Relaxed structures from a DFT study of HCOO adsorbed on Mo(110) precovered with 7.1 CO per nm²

They can include metastable forms and reference structures, such as a clean host or a free molecule. Learned potentials proposed many of the starting structures, and made any amorphous part.

A slab (C9HMo64O10), relaxed in rev-vdW-DF2 with the first 32 atoms held:
84
Lattice="10.9074 0 0 -3.6358 10.2836 0 0 0 22.5" pbc="T T F"
Mo 0 0 6
Mo 2.727 0 6
Mo 5.454 0 6
Mo 8.181 0 6
Mo -0.909 2.571 6
Mo 1.818 2.571 6
Mo 4.545 2.571 6
Mo 7.272 2.571 6
Mo -1.818 5.142 6
Mo 0.909 5.142 6
Mo 3.636 5.142 6
Mo 6.363 5.142 6
Mo -2.727 7.713 6
Mo 0 7.713 6
Mo 2.727 7.713 6
Mo 5.454 7.713 6
Mo 0.909 1.285 8.226
Mo 3.636 1.285 8.226
Mo 6.363 1.285 8.226
Mo 9.089 1.285 8.226
Mo 0 3.856 8.226
Mo 2.727 3.856 8.226
Mo 5.454 3.856 8.226
Mo 8.181 3.856 8.226
Mo -0.909 6.427 8.226
Mo 1.818 6.427 8.226
Mo 4.545 6.427 8.226
Mo 7.272 6.427 8.226
Mo -1.818 8.998 8.226
Mo 0.909 8.998 8.226
Mo 3.636 8.998 8.226
Mo 6.363 8.998 8.226
Mo 2.715 0.021 10.426
Mo 8.197 0.02 10.413
Mo 7.246 2.549 10.436
Mo 4.53 2.587 10.432
Mo 6.368 5.133 10.444
Mo -2.715 7.694 10.431
Mo 2.707 7.695 10.416
Mo -0.89 2.574 10.5
Mo 1.797 2.562 10.468
Mo -1.81 5.133 10.479
Mo 0.897 5.14 10.47
Mo 3.645 5.158 10.453
Mo -0.001 7.724 10.457
Mo 5.446 7.716 10.512
Mo 1.816 10.268 10.507
Mo 7.274 10.266 10.463
Mo 6.384 1.317 12.59
Mo 9.083 1.266 12.598
Mo 2.741 3.906 12.643
Mo 4.537 6.431 12.622
Mo 1.815 6.45 12.63
Mo -1.84 8.992 12.612
Mo 0.907 9.018 12.61
Mo 6.369 8.993 12.622
Mo 0.924 1.26 12.744
Mo 3.603 1.286 12.66
Mo 5.456 3.843 12.676
Mo 8.22 3.914 12.681
Mo -0.881 6.432 12.672
Mo 7.218 6.432 12.693
Mo 0.032 3.826 12.753
Mo 3.636 9.003 12.801
C 8.929 5.136 14.106
C 2.722 7.834 14.163
C 4.539 10.185 14.164
C 4.326 0.589 14.42
C 6.346 3.213 14.392
C 6.312 7.007 14.412
C 3.375 3.632 14.552
C -1.836 8.881 14.656
O 0.729 1.415 14.802
O 0.247 3.591 14.828
O -1.389 5.903 14.869
O 8.658 0.52 15.082
O 2.22 7.189 15.056
C 0.48 2.498 15.42
O 4.643 0.281 15.503
O 6.658 2.919 15.482
O 5.931 7.247 15.493
O 3.531 3.53 15.702
O -1.846 8.849 15.808
H 0.476 2.482 16.52

A slab (C9HMo64O10), relaxed in rev-vdW-DF2 with the first 32 atoms held:
84
Lattice="10.9074 0 0 -3.6358 10.2836 0 0 0 22.5" pbc="T T F"
Mo 0 0 6
Mo 2.727 0 6
Mo 5.454 0 6
Mo 8.181 0 6
Mo -0.909 2.571 6
Mo 1.818 2.571 6
Mo 4.545 2.571 6
Mo 7.272 2.571 6
Mo -1.818 5.142 6
Mo 0.909 5.142 6
Mo 3.636 5.142 6
Mo 6.363 5.142 6
Mo -2.727 7.713 6
Mo 0 7.713 6
Mo 2.727 7.713 6
Mo 5.454 7.713 6
Mo 0.909 1.285 8.226
Mo 3.636 1.285 8.226
Mo 6.363 1.285 8.226
Mo 9.089 1.285 8.226
Mo 0 3.856 8.226
Mo 2.727 3.856 8.226
Mo 5.454 3.856 8.226
Mo 8.181 3.856 8.226
Mo -0.909 6.427 8.226
Mo 1.818 6.427 8.226
Mo 4.545 6.427 8.226
Mo 7.272 6.427 8.226
Mo -1.818 8.998 8.226
Mo 0.909 8.998 8.226
Mo 3.636 8.998 8.226
Mo 6.363 8.998 8.226
Mo 0.017 0.012 10.445
Mo 4.522 2.551 10.438
Mo 6.382 5.16 10.417
Mo 5.438 7.705 10.426
Mo 2.724 0.01 10.469
Mo 5.462 0.013 10.46
Mo -0.888 2.571 10.457
Mo 1.821 2.576 10.463
Mo 7.271 2.573 10.501
Mo 9.086 5.135 10.463
Mo 0.911 5.154 10.504
Mo 3.654 5.158 10.451
Mo -0.022 7.688 10.461
Mo 2.722 7.728 10.457
Mo 8.168 7.711 10.471
Mo 4.561 10.256 10.467
Mo 3.661 1.309 12.629
Mo 6.376 1.268 12.634
Mo 8.196 3.835 12.599
Mo -0.04 3.853 12.575
Mo 4.489 6.433 12.604
Mo 7.306 6.394 12.597
Mo 3.661 9.01 12.612
Mo 0.909 1.286 12.688
Mo 9.091 1.292 12.693
Mo 2.693 3.825 12.688
Mo -0.965 6.397 12.716
Mo 1.848 6.428 12.696
Mo -1.761 9.021 12.715
Mo 0.963 9.09 12.653
Mo 5.452 3.865 12.766
Mo 6.369 8.979 12.777
C 1.612 2.915 14.099
C 6.453 4.91 14.188
C 5.251 7.989 14.176
C 4.704 2.739 14.286
C 2.009 9.678 14.29
C 8.325 1.975 14.436
C -0.83 8.829 14.507
C 7.24 9.614 14.513
O -0.59 5.863 14.713
O 1.584 6.388 14.775
O 1.048 2.205 14.922
O 6.9 5.383 15.19
O 4.845 7.559 15.213
O 4.458 2.264 15.345
C 0.498 6.078 15.348
O 2.428 9.937 15.363
O 8.023 2.288 15.521
O -0.562 8.742 15.64
O 7.424 9.816 15.647
H 0.488 5.972 16.443

A slab (C9HMo64O10), relaxed in rev-vdW-DF2 with the first 32 atoms held:
84
Lattice="10.9074 0 0 -3.6358 10.2836 0 0 0 22.5" pbc="T T F"
Mo 0 0 6
Mo 2.727 0 6
Mo 5.454 0 6
Mo 8.181 0 6
Mo -0.909 2.571 6
Mo 1.818 2.571 6
Mo 4.545 2.571 6
Mo 7.272 2.571 6
Mo -1.818 5.142 6
Mo 0.909 5.142 6
Mo 3.636 5.142 6
Mo 6.363 5.142 6
Mo -2.727 7.713 6
Mo 0 7.713 6
Mo 2.727 7.713 6
Mo 5.454 7.713 6
Mo 0.909 1.285 8.226
Mo 3.636 1.285 8.226
Mo 6.363 1.285 8.226
Mo 9.089 1.285 8.226
Mo 0 3.856 8.226
Mo 2.727 3.856 8.226
Mo 5.454 3.856 8.226
Mo 8.181 3.856 8.226
Mo -0.909 6.427 8.226
Mo 1.818 6.427 8.226
Mo 4.545 6.427 8.226
Mo 7.272 6.427 8.226
Mo -1.818 8.998 8.226
Mo 0.909 8.998 8.226
Mo 3.636 8.998 8.226
Mo 6.363 8.998 8.226
Mo 10.902 0.009 10.436
Mo 4.521 2.547 10.426
Mo 3.632 5.156 10.399
Mo -2.72 7.722 10.446
Mo 5.457 7.71 10.438
Mo 1.836 10.279 10.438
Mo 4.548 10.279 10.446
Mo -0.889 2.574 10.463
Mo 1.799 2.562 10.455
Mo 7.289 2.583 10.478
Mo 0.905 5.148 10.491
Mo -1.819 5.153 10.492
Mo 6.347 5.155 10.452
Mo 0.013 7.692 10.463
Mo 2.74 7.706 10.454
Mo -0.905 10.273 10.495
Mo 8.184 3.814 12.58
Mo 2.739 3.868 12.604
Mo -1.814 8.963 12.596
Mo 3.63 1.235 12.663
Mo 0.887 1.31 12.664
Mo 6.31 1.27 12.695
Mo 9.142 1.297 12.693
Mo 0.007 3.843 12.669
Mo 5.476 3.897 12.664
Mo -0.959 6.367 12.652
Mo 1.86 6.396 12.723
Mo 4.523 6.442 12.689
Mo 7.284 6.449 12.681
Mo 0.921 8.918 12.664
Mo 3.659 9.006 12.704
Mo 6.42 8.996 12.666
C 2.2 2.556 13.987
C 6.34 5.017 14.074
C 5.463 1.969 14.399
C -0.143 8.923 14.38
O 2.208 1.385 14.513
C 8.652 2.165 14.452
O -0.579 5.336 14.523
C 2.912 9.576 14.51
C 4.225 6.953 14.631
C 6.266 9.472 14.649
O 7.086 5.699 14.801
O 1.454 6.232 14.828
C 0.425 5.679 15.272
O -0.642 8.892 15.444
O 5.124 2.192 15.497
O 8.479 2.606 15.523
O 2.711 9.705 15.653
O 4.166 7.08 15.78
O 6.233 9.648 15.793
H 0.342 5.461 16.349

A slab (C9HMo64O10), relaxed in rev-vdW-DF2 with the first 32 atoms held:
84
Lattice="10.9074 0 0 -3.6358 10.2836 0 0 0 22.5" pbc="T T F"
Mo 0 0 6
Mo 2.727 0 6
Mo 5.454 0 6
Mo 8.181 0 6
Mo -0.909 2.571 6
Mo 1.818 2.571 6
Mo 4.545 2.571 6
Mo 7.272 2.571 6
Mo -1.818 5.142 6
Mo 0.909 5.142 6
Mo 3.636 5.142 6
Mo 6.363 5.142 6
Mo -2.727 7.713 6
Mo 0 7.713 6
Mo 2.727 7.713 6
Mo 5.454 7.713 6
Mo 0.909 1.285 8.226
Mo 3.636 1.285 8.226
Mo 6.363 1.285 8.226
Mo 9.089 1.285 8.226
Mo 0 3.856 8.226
Mo 2.727 3.856 8.226
Mo 5.454 3.856 8.226
Mo 8.181 3.856 8.226
Mo -0.909 6.427 8.226
Mo 1.818 6.427 8.226
Mo 4.545 6.427 8.226
Mo 7.272 6.427 8.226
Mo -1.818 8.998 8.226
Mo 0.909 8.998 8.226
Mo 3.636 8.998 8.226
Mo 6.363 8.998 8.226
Mo 2.721 0.009 10.428
Mo 7.249 2.547 10.44
Mo 4.53 2.597 10.432
Mo 6.368 5.143 10.443
Mo -2.714 7.702 10.434
Mo -0.013 7.719 10.433
Mo 2.694 7.692 10.44
Mo 5.472 7.736 10.444
Mo 5.448 0.015 10.456
Mo -0.903 2.568 10.489
Mo 1.81 2.566 10.471
Mo -1.811 5.135 10.475
Mo 0.908 5.137 10.481
Mo 3.651 5.133 10.455
Mo -3.633 10.275 10.48
Mo 4.546 10.281 10.454
Mo 3.628 1.304 12.63
Mo 6.376 1.318 12.601
Mo 9.058 1.294 12.634
Mo 1.809 6.45 12.593
Mo -1.8 8.996 12.629
Mo 0.938 1.277 12.738
Mo 0.05 3.825 12.732
Mo 5.496 3.839 12.684
Mo 2.729 3.87 12.657
Mo 8.226 3.898 12.695
Mo -0.885 6.438 12.665
Mo 4.508 6.374 12.683
Mo 7.222 6.474 12.69
Mo 0.91 9.006 12.703
Mo 3.636 9.017 12.65
Mo 6.415 9.001 12.664
C 4.735 9.887 14.028
C 8.92 5.14 14.107
C 3.672 5.265 14.12
C 6.309 3.162 14.416
C 1.624 8.229 14.427
C 6.471 7.014 14.497
O 9.353 0.116 14.62
C 4.058 0.936 14.588
C -1.681 8.898 14.669
O 0.897 1.485 14.808
O 0.3 3.636 14.799
O 3.088 4.496 14.886
O -1.376 5.899 14.862
C 0.618 2.57 15.404
O 6.607 2.851 15.506
O 1.875 7.853 15.507
O 6.199 7.261 15.602
O 4.232 0.836 15.73
O -1.659 8.863 15.821
H 0.66 2.587 16.505
